Computed values

At the DFT (PBEsol) level, cubic Ca-Au-In compound CaAu2In [Fm-3m, cubic] shows a density of states within about 0.2 eV of the Fermi level of 0.378 states/eV per atom, a mean Fermi velocity of 9.858 10⁵ m/s, a shear modulus (Hill average) of 20.75 GPa, a Young's modulus (Hill average) of 57.14 GPa, an elastic constant C11 of 94.50 GPa and an elastic constant C12 of 68.40 GPa.